- ordered WSe1.5S0.5, 2D sheet: r2SCAN hole effective mass mh* harmonically averaged over directions 0.421 m₀
- Pb4SnSe3Te2 (Cm): GFN1-xTB (tight binding) bulk modulus B 96 GPa
- As2FeAlS6 (R3m): PBEsol formation energy from the elements -0.23 eV per atom
- ordered AlP0.5As0.5 (R3m), under uniaxial strain of +1.5% in the [0001] direction: GW (G₀W₀@PBE) theoretical bandgap energy 1.99 eV